DFT results

compound & space group & case & functional & surface energy [J/m2] \\
\hline
Hg$_{2}$GeTe$_{2}$Se$_{2}$ & C2 & (101) slab & r2SCAN+rVV10 & 0.42 \\